Calculated properties

Formula  Space group  Functional  Electron density of states mass [m_e]  Effective density of conduction states at 300 K [per cm³]  Distance to the next conduction band of its spin [eV]  Hole mass [m_e]  Hole density of states mass [m_e]  Effective density of valence states at 300 K [per cm³]
KCoUSe3  Cmcm  r²SCAN+rVV10  3.3  1.5e+20  0.02  7.5  9.6  7.4e+20